{"formula": "a-SiO2 surface at a coverage of 4.1 OH/nm²", "case": "band of the antisymmetric Si-O stretch of O bonded to two Si (one mode per cell) at the reacting site before the step O-SiHCl2* + H2O → O-SiHCl(OH)* + HCl (earlier: SiHCl3 binds at O-H and loses Cl as HCl), 1.5 nm² cell", "xc": "r2SCAN+rVV10", "remark": "one small patch, and a learned potential made the glass", "mean bond length ⟨r⟩ of the stretching bonds [Å]": 1.612, "longitudinal Cartesian force constant between the bonded atoms [eV/Å²]": 27.6, "contribution of the assigned motion to the band [%]": 73}